{"compound": "transition state in the aqueous cleavage of the In-N bond of InCl2(H2O)-NH2 (a cluster model of InN) by OH⁻", "system": "3 further explicit waters, etchant at 1 mol/L, hydrolysis; at this point: In-N breaks", "method": "ωB97M-V/SMD//B3LYP-D4", "In-N Wiberg bond order (bond to the leaving group)": 0.08, "intrinsic atomic orbital charge on the central In [e]": 1.31, "intrinsic atomic orbital charge on the leaving N [e]": -0.84}
{"compound": "transition state in the aqueous cleavage of the In-N bond of In(OH)2(H2O)-NHIn(OH)2(H2O) (a cluster model of InN) by OH⁻", "system": "3 further explicit waters, etchant at 1 mol/L, hydrolysis; at this point: In-N breaks", "method": "ωB97M-V/SMD//B3LYP-D4", "In-N Wiberg bond order (bond to the leaving group)": 0.09, "intrinsic atomic orbital charge on the central In [e]": 1.57, "intrinsic atomic orbital charge on the leaving N [e]": -1.03}
{"compound": "first transition state in the aqueous cleavage of the In-N bond of [In(OH)3-NH2]⁻ (a cluster model of InN in an alkali) by HF with H3O⁺", "system": "3 further explicit waters, etchant at 1 mol/L, its parts already together, a path on which the metal first binds the new group; at this point: In-F forms", "method": "ωB97M-V/SMD//B3LYP-D4", "In-N Wiberg bond order (bond to the leaving group)": 0.39, "intrinsic atomic orbital charge on the central In [e]": 1.60, "intrinsic atomic orbital charge on the leaving N [e]": -0.80, "In-F Wiberg bond order (forming bond)": 0.10}
{"compound": "first transition state of In-N bond breaking in the aqueous etching of InN by HCl (modeled with the InCl₂(H₂O)-NH₂ cluster)", "system": "3 further explicit waters, etchant at 1 mol/L, its parts already together, a path on which the metal first binds the new group; at this point: In-Cl forms", "method": "ωB97M-V/SMD//B3LYP-D4", "In-N Wiberg bond order (bond to the leaving group)": 0.41, "intrinsic atomic orbital charge on the central In [e]": 1.29, "intrinsic atomic orbital charge on the leaving N [e]": -0.81, "In-Cl Wiberg bond order (forming bond)": 0.15}